With DFT-r2SCAN, we obtain for a (100) slab of tetragonal KNaNdNbO5 (space group P4/nmm, No. 129) (terminated by 2 O over KNaNdNbO) an outer atoms move out from slab middle (O) of -0.10 Å.